Relaxed structures from a DFT study of these cases:
- C on O's site with added H near the interface of amorphous SiO2 on amorphous InGaZnO4 (model 2)
- C on O's site near the interface of amorphous SiO2 on amorphous InGaZnO4 (model 2)

They can include metastable forms and reference structures, such as a clean host or a free molecule. Learned potentials proposed many of the starting structures, and made any amorphous part.

A periodic cell (CGa20HIn20O149Si35Zn20, net moment 1 μB), relaxed in r2SCAN:
246
Lattice="11 0 0 0 11 0 0 0 26.7144" pbc="T T T"
In 0.028 9.016 0.021
O 7.056 1.481 0.139
In 8.478 5.87 0.141
O 3.549 9.036 0.131
Zn 9.071 1.175 0.256
O 7.313 3.98 0.485
Zn 10.781 3.535 0.569
O 6.696 6.943 0.669
O 6.807 9.53 0.864
Zn 5.947 0.24 1.006
O 9.78 10.534 0.977
Ga 2.579 10.484 1.096
Zn 2.659 7.54 1.215
O 9.747 7.771 1.204
O 3.949 6.228 1.646
Zn 2.403 2.478 1.722
O 4.257 0.061 1.771
O 1.488 9.132 1.817
O 9.622 2.443 1.852
O 1.083 4.015 1.981
O 9.086 5.344 2.143
O 1.647 0.796 2.163
In 8.507 9.219 2.196
Zn 10.648 6.589 2.422
Zn 10.608 0.649 2.457
In 7.896 3.486 2.537
In 5.728 6.658 2.516
O 3.634 3.298 2.864
O 1.477 6.786 2.969
In 2.844 5.176 3.103
O 6.651 1.958 3.275
O 7.468 7.689 3.304
Ga 4.598 10.272 3.435
O 6.696 4.995 3.492
O 8.989 10.767 3.54
In 10.933 3.503 3.629
Ga 1.726 8.548 3.648
O 3.637 8.73 3.69
O 6.387 10.206 3.76
Zn 4.867 2.35 3.958
Ga 8.38 6.046 4.03
Zn 1.922 0.781 4.279
O 0.174 1.59 4.258
Ga 7.416 0.662 4.382
O 9.129 4.101 4.437
O 4.482 6.217 4.376
O 10.062 6.808 4.398
O 3.864 0.607 4.482
O 0.979 9.959 4.629
O 1.577 4.505 4.957
Zn 6.951 8.66 5.056
Zn 10.07 0.096 5.183
Ga 5.783 5.078 5.21
Ga 3.856 7.672 5.441
O 4.586 3.592 5.521
O 1.938 7.728 5.511
O 8.618 1.393 5.623
O 7.155 6.578 5.575
In 0.441 6.152 5.807
O 5.141 8.968 6.011
Ga 2.807 3.553 6.076
O 6.125 1.033 6.23
O 8.182 9.738 6.154
O 2.358 1.766 6.315
In 9 3.273 6.438
O 6.979 4.248 6.448
In 4.315 0.075 6.51
H 10.339 7.942 6.542
Ga 1.129 9.446 6.468
O 0.005 10.989 6.906
O 9.561 5.346 7.021
O 4.275 6.618 7.009
Ga 7.767 5.872 7.235
O 2.736 9.866 7.231
Zn 7.764 0.444 7.282
Zn 6.081 2.725 7.257
Ga 0.86 1.516 7.435
O 10.859 3.057 7.488
C 10.656 8.435 7.483
Zn 5.646 7.904 7.628
Ga 8.74 8.911 7.695
O 2.87 4.095 7.835
O 1.243 6.157 7.805
O 7.553 7.561 8.095
O 8.016 2.25 8.162
Ga 3.078 5.949 8.229
Zn 10.984 4.731 8.448
O 4.388 0.627 8.606
Zn 3.285 2.485 8.861
O 5.388 3.087 9.011
O 7.251 5.204 8.995
O 8.076 10.134 8.955
O 1.628 1.352 9.109
Ga 0.519 7.635 9.169
In 3.392 9.774 9.196
O 5.135 8.663 9.281
O 2.393 7.747 9.579
O 10.383 6.205 9.658
O 4.174 5.801 9.763
Ga 8.529 2.481 9.896
Ga 5.663 4.686 9.861
O 9.942 1.324 10.116
Ga 8.642 5.749 10.069
Zn 9.557 10.454 10.21
In 5.26 1.371 10.406
In 6.807 8.891 10.45
Ga 0.636 1.903 10.543
O 10.929 9.012 10.539
O 9.067 4.061 10.738
O 3.636 2.624 10.831
O 0.961 3.701 10.917
O 7.248 1.932 11.149
Ga 3.682 7.1 11.091
O 3.206 10.574 11.073
O 8.006 7.084 11.164
O 5.817 10.608 11.409
Ga 2.675 3.879 11.661
O 6.014 4.75 11.673
O 8.432 9.709 11.716
In 1.385 9.969 11.791
O 5.332 7.839 11.924
Zn 10.521 4.557 12.009
O 0.779 0.996 12.14
O 2.994 5.654 12.204
In 9.63 8.045 12.315
O 2.716 8.233 12.317
Zn 7.034 3.367 12.575
O 10.793 6.357 12.572
In 7.345 0.297 12.668
In 6.727 6.378 12.798
In 4.281 9.699 12.768
Zn 1.451 6.997 13.16
O 2.575 3.396 13.443
O 0.285 8.995 13.45
O 6.137 1.987 13.6
O 8.058 4.7 13.615
O 10.343 3.449 13.718
O 8.89 0.697 13.902
In 0.946 2.055 13.901
O 8.2 7.511 13.883
O 2.401 10.478 13.853
In 3.46 5.069 14.245
O 5.61 10.579 14.165
O 5.273 6.194 14.409
Si 1.117 9.854 14.584
Si 9.156 4.076 14.658
Si 5.569 1.083 14.82
O 0.122 0.071 15.044
O 2.141 6.504 15.068
Si 9.475 10.973 15.186
O 4.085 1.53 15.276
Si 8.154 8.083 15.397
O 8.966 9.461 15.355
O 8.322 3.016 15.55
O 4.009 8.218 15.602
Si 5.287 7.223 15.695
O 1.595 2.498 15.754
O 9.837 5.06 15.777
O 6.572 8.165 15.763
O 1.44 8.931 15.86
O 6.539 1.184 16.127
Si 2.511 7.747 16.069
Si 3.117 2.451 16.166
O 3.863 4.007 16.169
O 9.123 0.728 16.563
Si 7.954 1.837 16.579
O 8.793 7.235 16.594
O 5.112 6.225 16.959
Si 9.382 5.838 17.128
Si 4.655 4.753 17.443
O 2.576 7.459 17.643
O 3.15 2.003 17.701
O 5.92 3.893 17.878
O 8.253 5.032 17.952
O 7.945 2.387 18.094
O 10.559 6.178 18.181
O 0.738 0.808 18.405
Si 7.39 3.821 18.566
O 3.647 4.85 18.674
Si 1.998 1.799 18.806
Si 2.579 7.919 19.199
O 9.853 9.793 19.246
O 1.377 3.211 19.282
O 2.993 9.464 19.425
Si 10.849 0.063 19.556
Si 10.856 6.566 19.735
O 1.125 7.558 19.777
O 2.876 1.094 19.974
O 3.639 7.059 20.043
O 7.363 3.888 20.17
Si 3.802 5.467 20.175
O 9.936 1.155 20.353
O 9.682 7.445 20.441
O 0.133 5.176 20.539
Si 2.556 10.605 20.507
Si 9.281 9.008 20.597
O 0.959 10.497 20.606
Si 1.257 4.01 20.686
O 5.263 5.273 20.758
O 7.69 9.073 20.952
O 2.661 4.744 21.052
Si 6.486 4.463 21.406
Si 9.39 0.609 21.789
O 0.986 2.877 21.805
O 9.82 9.998 21.824
O 7.766 0.565 21.868
O 3.199 10.479 21.952
O 5.844 3.238 22.235
Si 7.238 10.039 22.21
O 7.332 5.466 22.311
O 5.65 9.883 22.319
O 10.035 1.522 22.949
Si 4.391 10.61 23.012
Si 0.46 2.264 23.197
O 8.81 7.438 23.345
O 4.871 1.1 23.394
O 9.651 5.027 23.393
Si 8.284 5.907 23.542
Si 5.312 2.628 23.612
O 7.864 9.778 23.69
O 1.387 1.212 24.031
O 3.966 3.369 24.184
O 0.463 3.474 24.249
O 0.993 5.992 24.247
O 3.843 9.912 24.35
Si 8.889 8.704 24.356
Si 10.804 4.913 24.493
O 6.49 2.828 24.721
O 3.271 7.327 24.792
O 10.34 9.19 24.799
O 7.629 5.679 24.968
Si 2.096 6.365 25.371
O 5.61 8.388 25.388
Si 4.016 8.664 25.35
Si 1.238 1.256 25.661
Si 3.498 3.519 25.723
O 8.181 8.254 25.769
O 2.771 4.948 25.92
O 10.28 4.944 26.046
O 10.825 1.828 26.217
O 2.428 2.338 26.248
Si 6.43 2.938 26.344
O 1.554 10.791 26.264
Si 6.747 8.302 26.503
O 1.328 7.161 26.55
O 4.817 3.187 26.651

A periodic cell (CGa20HIn20O149Si35Zn20, charge -1), relaxed in r2SCAN:
246
Lattice="11 0 0 0 11 0 0 0 26.7144" pbc="T T T"
In 0.02 9.011 0.047
O 7.022 1.447 0.104
In 8.455 5.808 0.114
O 3.531 9.034 0.139
Zn 9.047 1.126 0.206
O 7.277 3.954 0.516
Zn 10.748 3.488 0.611
O 6.742 6.928 0.716
O 6.819 9.505 0.897
O 9.764 10.511 0.978
Zn 5.964 0.228 1.06
Ga 2.567 10.499 1.099
Zn 2.685 7.541 1.235
O 9.737 7.746 1.23
O 3.994 6.209 1.621
O 9.549 2.361 1.748
Zn 2.391 2.505 1.73
O 4.252 0.056 1.769
O 1.441 9.17 1.808
O 1.042 4.01 1.999
O 1.641 0.82 2.145
O 9.122 5.282 2.085
In 8.514 9.188 2.241
Zn 10.738 6.539 2.345
Zn 10.59 0.71 2.421
In 7.929 3.401 2.566
In 5.742 6.631 2.55
O 3.7 3.323 2.773
O 1.535 6.812 2.867
In 2.873 5.187 3.116
O 6.652 1.911 3.274
O 7.498 7.616 3.414
Ga 4.583 10.248 3.434
O 8.965 10.751 3.546
O 6.788 5.027 3.592
Ga 1.691 8.558 3.629
O 3.604 8.714 3.595
O 6.383 10.174 3.733
In 0.092 3.619 3.819
Ga 8.507 5.944 3.822
Zn 4.862 2.346 3.914
O 0.164 1.617 4.216
Zn 1.921 0.793 4.278
O 4.489 6.209 4.345
Ga 7.384 0.631 4.441
O 9.157 4.031 4.408
O 10.103 6.685 4.351
O 3.872 0.609 4.463
O 0.953 9.998 4.649
O 1.715 4.503 4.891
Zn 10.11 0.101 5.102
Zn 6.9 8.657 5.077
Ga 5.769 5.114 5.282
Ga 3.8 7.641 5.399
O 1.925 7.735 5.437
O 4.643 3.578 5.484
O 8.643 1.339 5.647
O 5.03 8.986 5.924
Ga 2.858 3.551 6.001
O 6.713 6.729 6.013
O 6.153 0.993 6.205
O 2.331 1.774 6.224
In 0.011 6.641 6.25
O 8.116 9.634 6.213
O 7.022 4.22 6.418
Ga 1.189 9.32 6.438
In 4.332 0.043 6.49
In 9.013 3.248 6.453
O 10.976 0.233 6.921
O 4.14 6.586 6.972
O 9.46 5.313 7.124
O 2.706 9.954 7.238
Zn 7.772 0.363 7.312
Zn 6.123 2.698 7.265
Ga 7.676 5.825 7.33
Ga 0.957 1.709 7.462
O 10.86 3.146 7.535
Zn 5.65 7.78 7.467
C 10.836 8.464 7.515
H 10.655 10.654 7.631
Ga 8.954 8.827 7.656
O 2.952 3.96 7.783
O 1.278 6.047 7.982
O 8.01 2.224 8.149
Ga 3.071 5.78 8.195
O 7.979 7.432 8.42
O 4.414 0.622 8.594
Zn 10.977 4.725 8.67
Zn 3.351 2.425 8.878
O 8.215 10.126 8.901
O 5.418 3.047 9.026
O 7.092 5.224 9.04
O 5.314 8.734 9.035
O 1.64 1.377 9.128
Ga 0.563 7.694 9.176
In 3.479 9.728 9.17
O 2.431 7.889 9.718
O 4.08 5.751 9.775
O 10.448 6.292 9.828
Ga 8.523 2.552 9.872
Ga 5.576 4.645 9.927
Ga 8.609 5.992 9.866
O 9.93 1.374 10.122
Zn 9.594 10.486 10.246
In 6.902 8.886 10.325
In 5.277 1.354 10.421
Ga 0.623 1.933 10.548
O 9.104 4.193 10.509
O 10.941 9.071 10.652
O 3.672 2.658 10.847
O 0.958 3.739 10.876
Ga 3.598 7.105 11.104
O 3.277 10.566 11.059
O 7.27 1.989 11.159
O 7.991 7.114 11.198
O 5.881 10.588 11.357
Ga 2.665 3.899 11.652
O 5.907 4.75 11.741
O 8.444 9.727 11.707
O 5.293 7.84 11.805
In 1.448 9.985 11.811
Zn 10.467 4.686 11.871
O 0.815 1.024 12.13
O 2.933 5.674 12.21
In 9.65 8.067 12.301
O 2.732 8.247 12.43
In 7.38 0.311 12.632
Zn 6.985 3.389 12.596
O 10.756 6.367 12.707
In 4.335 9.679 12.727
In 6.705 6.415 12.755
Zn 1.404 7.062 13.24
O 2.585 3.416 13.441
O 0.299 9.007 13.506
O 6.131 1.962 13.576
O 10.328 3.478 13.645
O 8.04 4.727 13.589
O 8.902 0.706 13.899
In 0.93 2.102 13.879
O 8.167 7.556 13.874
O 2.409 10.53 13.856
In 3.453 5.114 14.223
O 5.622 10.561 14.151
O 5.263 6.256 14.394
Si 9.158 4.095 14.605
Si 1.142 9.893 14.6
Si 5.57 1.064 14.8
O 0.133 0.102 15.058
O 2.159 6.536 15.116
Si 9.489 10.987 15.183
O 4.093 1.527 15.267
Si 8.161 8.102 15.39
O 8.97 9.482 15.376
O 8.318 3.03 15.502
O 1.594 2.511 15.74
Si 5.298 7.25 15.704
O 4.033 8.259 15.651
O 9.841 5.046 15.759
O 6.591 8.175 15.813
O 1.483 8.991 15.895
O 6.546 1.187 16.103
Si 3.12 2.457 16.137
O 3.866 4.013 16.149
Si 2.533 7.789 16.096
Si 7.958 1.857 16.539
O 9.132 0.756 16.554
O 8.833 7.243 16.567
O 5.116 6.225 16.95
Si 9.391 5.837 17.099
Si 4.648 4.758 17.424
O 3.152 2.003 17.676
O 2.585 7.481 17.67
O 5.908 3.899 17.877
O 8.242 5.056 17.928
O 7.949 2.412 18.056
O 10.562 6.163 18.172
O 0.747 0.793 18.399
Si 7.389 3.836 18.54
O 3.639 4.861 18.658
Si 2.006 1.792 18.783
Si 2.58 7.92 19.225
O 9.875 9.776 19.247
O 1.376 3.202 19.259
O 3 9.46 19.469
Si 10.857 0.057 19.553
Si 10.856 6.553 19.724
O 1.12 7.552 19.788
O 2.888 1.097 19.956
O 7.372 3.89 20.148
O 3.632 7.048 20.069
Si 3.799 5.454 20.166
O 9.926 1.142 20.34
O 9.679 7.429 20.434
O 0.135 5.162 20.528
Si 2.564 10.623 20.524
Si 9.289 8.995 20.593
O 0.966 10.52 20.622
Si 1.257 3.992 20.668
O 5.262 5.253 20.746
O 7.697 9.062 20.946
O 2.663 4.719 21.039
Si 6.493 4.452 21.389
Si 9.392 0.598 21.782
O 0.983 2.851 21.777
O 9.824 9.986 21.82
O 7.769 0.55 21.867
O 3.206 10.517 21.972
O 5.863 3.228 22.227
Si 7.243 10.025 22.207
O 7.339 5.463 22.288
O 5.653 9.877 22.306
O 10.036 1.516 22.937
Si 4.41 10.611 23.023
Si 0.467 2.253 23.181
O 8.812 7.422 23.348
O 4.907 1.094 23.409
O 9.643 5.007 23.398
Si 8.28 5.892 23.533
Si 5.328 2.632 23.612
O 7.863 9.757 23.687
O 1.392 1.198 24.008
O 3.97 3.366 24.164
O 0.485 3.475 24.216
O 0.971 5.997 24.263
Si 8.887 8.686 24.366
O 3.879 9.898 24.357
Si 10.801 4.894 24.497
O 6.5 2.85 24.72
O 3.253 7.332 24.792
O 10.335 9.172 24.812
O 7.601 5.661 24.947
Si 2.084 6.365 25.382
O 5.602 8.346 25.437
Si 4.015 8.653 25.37
Si 1.234 1.248 25.642
Si 3.487 3.511 25.704
O 8.174 8.232 25.77
O 2.77 4.945 25.9
O 10.267 4.899 26.044
O 10.811 1.81 26.169
O 2.411 2.341 26.219
O 1.563 10.789 26.247
Si 6.411 2.917 26.348
Si 6.757 8.281 26.537
O 4.801 3.168 26.628
O 1.327 7.152 26.569

A periodic cell (CGa20HIn20O149Si35Zn20, net moment 1 μB), relaxed in r2SCAN:
246
Lattice="11 0 0 0 11 0 0 0 26.7144" pbc="T T T"
O 7.005 1.438 0.124
In 8.43 5.782 0.099
In 0.004 9.006 0.052
O 3.541 9.016 0.136
Zn 9.04 1.127 0.219
O 7.26 3.94 0.527
Zn 10.737 3.484 0.61
O 6.729 6.899 0.737
Zn 5.91 0.164 0.944
O 6.806 9.471 0.895
O 9.747 10.511 0.991
Ga 2.561 10.488 1.079
Zn 2.692 7.514 1.208
O 9.727 7.761 1.259
Zn 2.372 2.517 1.714
O 3.984 6.179 1.658
O 4.242 0.049 1.752
O 9.55 2.365 1.777
O 1.451 9.149 1.783
O 1.031 4.032 2.01
O 1.632 0.817 2.126
O 9.099 5.283 2.084
Zn 10.728 6.531 2.326
In 8.499 9.197 2.259
Zn 10.583 0.691 2.437
In 7.91 3.402 2.566
In 5.728 6.633 2.577
O 1.521 6.799 2.868
O 3.545 3.281 2.965
In 2.851 5.204 3.163
O 6.636 1.957 3.348
Ga 4.594 10.241 3.413
O 7.482 7.608 3.452
O 6.773 5.032 3.628
Ga 1.707 8.551 3.594
O 3.623 8.696 3.597
O 8.988 10.752 3.571
O 6.393 10.166 3.729
In 0.073 3.595 3.801
Ga 8.505 5.946 3.816
Zn 4.851 2.357 4.002
Zn 1.944 0.787 4.211
O 0.192 1.617 4.239
Ga 7.393 0.622 4.422
O 9.151 4.035 4.404
O 4.471 6.202 4.395
O 10.101 6.68 4.359
O 3.88 0.593 4.45
O 1.014 9.988 4.582
O 1.567 4.615 5.059
Zn 6.865 8.647 5.093
Zn 10.128 0.106 5.154
Ga 5.764 5.105 5.316
O 1.898 7.705 5.421
Ga 3.772 7.653 5.416
O 4.597 3.61 5.576
O 8.627 1.309 5.657
O 5.016 8.979 5.942
Ga 2.793 3.576 6.081
In 0.253 6.391 6.082
O 6.659 6.695 6.127
O 6.138 0.983 6.231
O 8.109 9.588 6.206
O 2.398 1.763 6.277
In 9.01 3.22 6.404
O 7.044 4.204 6.433
Ga 1.134 9.413 6.408
In 4.286 0.069 6.485
O 0.012 10.969 6.899
O 3.993 6.641 7.039
O 9.542 5.311 7.144
Zn 7.788 0.352 7.288
Zn 6.122 2.679 7.282
O 2.704 9.906 7.262
Ga 0.895 1.487 7.366
O 10.886 3.01 7.37
Ga 7.716 5.77 7.37
Zn 5.586 7.744 7.476
C 10.872 8.354 7.457
Ga 9.003 8.808 7.597
O 2.837 4.014 7.862
O 8.031 2.261 8.143
O 1.111 6.005 8.183
Ga 2.997 5.824 8.311
O 8.082 7.394 8.426
O 4.412 0.626 8.597
Zn 10.921 4.505 8.602
O 8.286 10.117 8.837
Zn 3.31 2.412 8.852
O 5.389 3.072 9.024
O 1.576 1.348 9.1
O 7.211 5.175 9.129
Ga 0.658 7.739 9.132
O 5.397 8.7 9.06
In 3.573 9.7 9.163
H 0.887 10.563 9.414
O 2.502 7.84 9.651
Ga 8.54 2.784 9.814
O 4.109 5.747 9.818
Ga 8.725 6.223 9.846
Ga 5.624 4.658 9.935
O 0.471 9.921 10.031
Zn 9.616 10.71 10.1
O 9.909 1.608 10.222
O 9.512 4.444 10.154
O 10.35 7.17 10.309
In 7.016 8.937 10.295
In 5.279 1.364 10.429
Ga 0.659 2.039 10.538
O 3.63 2.604 10.833
O 1.049 3.834 10.858
O 7.321 2.183 11.117
Ga 3.632 7.114 11.126
O 3.489 10.591 11.062
O 7.877 7.133 11.222
O 6.08 10.629 11.319
O 8.698 9.756 11.586
Ga 2.755 3.93 11.656
O 5.839 4.753 11.778
O 5.273 7.863 11.849
In 1.605 10.186 11.833
Zn 10.602 4.724 11.915
O 0.901 1.156 12.124
O 2.947 5.713 12.242
In 9.633 7.965 12.312
O 2.7 8.307 12.351
In 7.58 0.412 12.495
Zn 6.903 3.415 12.678
In 6.657 6.426 12.783
In 4.427 9.65 12.751
O 10.763 6.324 12.911
Zn 1.457 7.063 13.196
O 0.286 9.13 13.3
O 2.634 3.43 13.434
O 6.157 1.869 13.501
O 8.056 4.76 13.533
O 10.334 3.508 13.615
O 8.975 0.764 13.867
In 0.951 2.161 13.903
O 8.127 7.595 13.868
O 2.427 10.541 13.86
O 5.622 10.502 14.192
In 3.472 5.104 14.264
O 5.269 6.261 14.431
Si 1.115 9.89 14.52
Si 9.161 4.135 14.577
Si 5.597 1.019 14.773
O 0.149 0.099 15.043
O 2.168 6.51 15.1
Si 9.508 0.019 15.165
O 4.136 1.543 15.242
O 8.944 9.529 15.337
O 8.295 3.06 15.438
Si 8.144 8.14 15.39
O 4.006 8.268 15.637
O 1.631 2.524 15.749
O 9.83 5.063 15.75
Si 5.282 7.271 15.735
O 6.582 8.186 15.844
O 1.4 8.913 15.766
O 6.581 1.192 16.064
Si 3.159 2.442 16.145
Si 2.504 7.78 16.068
O 3.887 4.005 16.162
O 9.164 0.814 16.519
Si 7.972 1.897 16.506
O 8.861 7.283 16.538
O 5.077 6.25 16.976
Si 9.391 5.87 17.089
Si 4.643 4.768 17.442
O 2.533 7.526 17.648
O 3.171 1.967 17.676
O 5.913 3.922 17.879
O 8.226 5.107 17.914
O 7.971 2.462 18.016
O 10.564 6.179 18.16
O 0.755 0.786 18.406
Si 7.397 3.871 18.532
O 3.62 4.845 18.662
Si 2.021 1.78 18.789
Si 2.568 7.925 19.216
O 9.88 9.773 19.25
O 1.395 3.193 19.259
O 2.987 9.462 19.469
Si 10.859 0.057 19.561
Si 10.851 6.548 19.722
O 1.123 7.535 19.801
O 2.897 1.091 19.97
O 3.643 7.05 20.027
O 7.376 3.902 20.14
Si 3.787 5.457 20.163
O 9.919 1.137 20.344
O 9.676 7.423 20.432
O 0.115 5.145 20.508
Si 2.56 10.618 20.535
Si 9.29 8.991 20.594
O 0.962 10.525 20.636
Si 1.251 3.99 20.662
O 5.248 5.24 20.739
O 7.697 9.056 20.947
O 2.643 4.742 21.042
Si 6.488 4.452 21.382
Si 9.391 0.59 21.787
O 0.981 2.855 21.78
O 9.821 9.978 21.826
O 7.769 0.54 21.885
O 3.197 10.5 21.984
O 5.869 3.228 22.233
Si 7.242 10.012 22.211
O 7.326 5.471 22.279
O 5.651 9.87 22.303
O 10.038 1.509 22.941
Si 4.411 10.604 23.022
Si 0.465 2.251 23.18
O 4.899 1.091 23.403
O 9.619 4.976 23.404
O 8.822 7.399 23.36
Si 8.265 5.876 23.53
Si 5.322 2.626 23.61
O 7.848 9.729 23.696
O 1.393 1.201 24.014
O 3.964 3.359 24.17
O 0.478 3.466 24.227
O 0.946 5.991 24.261
Si 8.879 8.665 24.372
O 3.899 9.896 24.369
Si 10.783 4.881 24.497
O 6.481 2.835 24.735
O 3.231 7.328 24.782
O 10.319 9.17 24.825
O 7.573 5.64 24.939
Si 2.065 6.36 25.371
O 5.598 8.301 25.437
Si 4.015 8.634 25.36
Si 1.224 1.245 25.643
Si 3.475 3.511 25.705
O 8.171 8.19 25.78
O 2.759 4.944 25.899
O 10.251 4.892 26.049
O 10.803 1.805 26.186
O 2.398 2.344 26.237
O 1.555 10.783 26.238
Si 6.389 2.905 26.358
Si 6.75 8.241 26.538
O 1.314 7.138 26.57
O 4.779 3.167 26.652

A periodic cell (CGa20HIn20O149Si35Zn20, net moment 1 μB), relaxed in r2SCAN:
246
Lattice="11 0 0 0 11 0 0 0 26.7144" pbc="T T T"
In 0.019 9.019 0.004
O 7.037 1.485 0.135
In 8.482 5.872 0.14
O 3.538 9.042 0.133
Zn 9.057 1.176 0.235
O 7.309 3.984 0.491
Zn 10.762 3.538 0.588
O 6.694 6.938 0.65
O 6.785 9.524 0.846
O 9.772 10.532 0.943
Zn 5.928 0.232 0.979
Ga 2.565 10.5 1.098
Zn 2.647 7.549 1.217
O 9.739 7.761 1.184
O 3.936 6.223 1.637
Zn 2.377 2.496 1.721
O 4.245 0.075 1.768
O 9.607 2.428 1.829
O 1.463 9.163 1.823
O 1.056 4.026 2.003
O 9.085 5.34 2.145
O 1.636 0.808 2.175
In 8.495 9.215 2.158
Zn 10.593 0.675 2.43
Zn 10.646 6.584 2.416
In 7.912 3.475 2.54
In 5.728 6.63 2.488
O 3.583 3.301 2.902
O 1.478 6.819 2.926
In 2.82 5.2 3.111
O 6.649 1.969 3.293
O 7.461 7.681 3.277
Ga 4.592 10.277 3.427
O 6.702 4.983 3.477
O 8.965 10.783 3.474
Ga 1.7 8.568 3.638
In 10.971 3.519 3.7
O 3.608 8.749 3.688
O 6.381 10.21 3.744
Zn 4.858 2.348 3.941
Ga 8.38 6.044 4.011
Zn 1.914 0.79 4.295
O 0.148 1.572 4.269
Ga 7.418 0.661 4.375
O 9.131 4.086 4.446
O 4.493 6.208 4.351
O 10.057 6.804 4.383
O 3.864 0.6 4.494
O 0.925 9.953 4.699
O 1.547 4.572 4.983
Zn 6.975 8.657 5.014
Zn 10.05 10.998 5.121
Ga 5.802 5.066 5.196
Ga 3.88 7.655 5.408
O 4.607 3.595 5.501
O 1.963 7.692 5.48
O 8.641 1.348 5.63
O 7.153 6.554 5.558
In 0.326 6.256 5.931
Ga 2.822 3.597 6.018
O 5.157 8.955 5.972
O 8.278 9.7 6.059
O 6.15 0.996 6.244
O 2.328 1.812 6.228
In 9.004 3.25 6.439
In 4.346 0.024 6.505
O 6.993 4.226 6.452
Ga 1.165 9.239 6.458
O 10.981 0.161 6.975
O 9.566 5.358 7.046
O 4.304 6.609 6.987
Ga 7.767 5.855 7.229
O 2.706 9.896 7.22
Zn 7.774 0.374 7.276
Zn 6.115 2.692 7.272
Ga 0.956 1.687 7.444
O 10.849 3.118 7.527
Ga 8.885 8.791 7.547
Zn 5.69 7.894 7.584
C 10.804 8.457 7.615
H 10.43 10.929 7.734
O 2.924 4.045 7.801
O 1.306 6.122 7.851
O 7.596 7.56 8.04
O 8.037 2.219 8.156
Ga 3.128 5.882 8.195
Zn 0.013 4.754 8.517
O 4.385 0.641 8.594
O 8.237 10.084 8.832
Zn 3.354 2.484 8.87
O 5.431 3.079 9.026
O 7.266 5.216 9
O 1.663 1.383 9.107
Ga 0.543 7.657 9.246
O 5.208 8.772 9.175
In 3.394 9.773 9.193
O 4.187 5.801 9.748
O 10.43 6.18 9.744
O 2.425 7.799 9.68
Ga 8.556 2.456 9.889
Ga 5.681 4.689 9.867
O 9.98 1.289 10.06
Ga 8.67 5.733 10.076
Zn 9.57 10.418 10.235
In 5.28 1.359 10.413
In 6.839 8.876 10.398
Ga 0.653 1.897 10.55
O 9.082 4.035 10.739
O 10.928 9.006 10.674
O 3.666 2.625 10.841
O 0.977 3.694 10.914
O 7.279 1.911 11.147
Ga 3.647 7.093 11.106
O 3.216 10.566 11.081
O 8.022 7.078 11.156
O 5.834 10.592 11.389
Ga 2.689 3.869 11.67
O 6.029 4.744 11.675
O 8.411 9.697 11.696
O 5.332 7.832 11.857
In 1.411 9.967 11.852
Zn 10.545 4.568 12.006
O 0.78 1 12.146
O 2.998 5.645 12.201
In 9.641 8.042 12.326
O 2.74 8.228 12.402
Zn 7.063 3.362 12.567
O 10.795 6.348 12.632
In 7.347 0.282 12.668
In 6.725 6.386 12.782
In 4.306 9.686 12.756
Zn 1.425 7.038 13.235
O 2.579 3.401 13.453
O 0.295 8.975 13.521
O 6.144 1.983 13.583
O 8.065 4.705 13.616
O 10.345 3.439 13.712
O 8.894 0.668 13.9
In 0.952 2.055 13.911
O 8.188 7.527 13.875
O 2.392 10.504 13.876
In 3.453 5.089 14.247
O 5.612 10.581 14.155
O 5.268 6.224 14.395
Si 1.126 9.866 14.629
Si 9.164 4.073 14.654
Si 5.568 1.088 14.807
O 0.121 0.082 15.071
O 2.149 6.519 15.107
Si 9.475 10.965 15.197
O 4.086 1.541 15.264
Si 8.157 8.08 15.397
O 8.983 9.449 15.377
O 8.324 3.011 15.543
O 4.021 8.235 15.625
Si 5.295 7.236 15.695
O 1.599 2.508 15.762
O 9.851 5.043 15.783
O 6.578 8.178 15.767
O 1.469 8.961 15.914
O 6.533 1.189 16.116
Si 2.529 7.764 16.104
Si 3.125 2.46 16.163
O 3.871 4.015 16.166
O 9.11 0.723 16.568
Si 7.947 1.837 16.575
O 8.786 7.211 16.583
O 5.129 6.226 16.95
Si 9.39 5.826 17.127
Si 4.66 4.762 17.443
O 3.16 2.007 17.697
O 2.602 7.463 17.673
O 5.92 3.901 17.889
O 8.268 5.021 17.961
O 7.935 2.383 18.091
O 10.566 6.185 18.178
O 0.742 0.811 18.399
Si 7.393 3.817 18.571
O 3.647 4.871 18.669
Si 2.002 1.804 18.798
Si 2.586 7.926 19.226
O 9.857 9.797 19.239
O 1.377 3.216 19.271
Si 10.85 0.069 19.55
O 3.003 9.469 19.452
Si 10.857 6.573 19.733
O 1.122 7.571 19.785
O 2.877 1.104 19.971
O 3.633 7.06 20.079
O 7.37 3.878 20.176
Si 3.803 5.467 20.178
O 9.933 1.16 20.344
O 9.676 7.449 20.434
O 0.139 5.182 20.535
Si 2.555 10.621 20.516
Si 9.277 9.014 20.587
O 0.958 10.51 20.606
Si 1.258 4.01 20.678
O 5.27 5.268 20.746
O 7.684 9.082 20.939
O 2.667 4.731 21.05
Si 6.486 4.459 21.405
Si 9.387 0.614 21.779
O 0.982 2.875 21.795
O 9.814 10.002 21.815
O 7.762 0.573 21.857
O 3.188 10.509 21.967
O 5.836 3.24 22.236
Si 7.23 10.048 22.196
O 7.326 5.465 22.312
O 5.641 9.899 22.309
O 10.034 1.523 22.942
Si 4.389 10.624 23.018
Si 0.458 2.267 23.189
O 8.801 7.441 23.333
O 4.876 1.107 23.413
O 9.644 5.027 23.394
Si 8.279 5.91 23.54
Si 5.308 2.639 23.618
O 7.855 9.783 23.675
O 1.386 1.219 24.029
O 3.959 3.379 24.188
O 0.464 3.48 24.238
O 0.979 6 24.247
Si 8.882 8.71 24.34
O 3.841 9.923 24.355
Si 10.798 4.912 24.492
O 6.484 2.851 24.726
O 3.252 7.339 24.784
O 10.335 9.191 24.78
O 7.629 5.688 24.968
Si 4.002 8.67 25.35
Si 2.082 6.376 25.368
O 5.592 8.378 25.377
Si 1.232 1.269 25.657
Si 3.49 3.533 25.726
O 8.171 8.268 25.755
O 2.759 4.961 25.919
O 10.278 4.94 26.047
O 10.818 1.839 26.21
O 2.419 2.352 26.253
Si 6.42 2.95 26.349
O 1.551 10.805 26.262
O 1.318 7.176 26.546
Si 6.736 8.296 26.483
O 4.808 3.204 26.657
